Computed values

HSE06 run on wurtzite aluminum nitride, gallium substituting for aluminum complexed with a missing nitrogen atom, charge +2, spin 1/2, about Cs symmetry, nucleus: N with 3 Al at 1.88 to 1.91 Å and 1 Ga at 1.90 Å, 1.9 Å from the atom with the most spin finished: principal ¹⁴N hyperfine value (smallest in size) = 3.06 MHz, principal ¹⁴N hyperfine value (middle in size) = 3.10 MHz, principal ¹⁴N hyperfine value (largest in size) = 10.6 MHz, core-polarization part of the isotropic ¹⁴N hyperfine coupling = -2.34 MHz